{"formula": "Yb2O2(SO4)", "sg": "#15", "xc": "r2SCAN", "net magnetization [μB per atom]": 0.2}
{"formula": "Ti2CTe", "sg": "P63/mmc", "xc": "r2SCAN", "ΔHf [eV/atom]": -0.8}